Computed values

LaNiAu2 in Cmcm, orthorhombic, (001) face, t_film = 15.0 Å by DFT-r2SCAN => workfunction 4.3 eV
Ti3MoCu2 in P4/mmm, tetragonal, (110) face, t_film = 6.7 Å by DFT (LDA) => workfunction 4.6 eV
SrMgAl4 in P6/mmm, (10-10) surface, 16.1 Å film by DFT (LDA) => workfunction 4.2 eV
Mg4ZrAg5 in P4/mmm, (101) surface, 12.4 Å film by DFT-PBEsol => workfunction 3.9 eV